[optB86b-vdW] AuAgSb (F-43m): N(E) within ~0.2 eV of EF = 0.341 states/eV per atom, mean carrier speed at the Fermi energy = 9.505 10⁵ m/s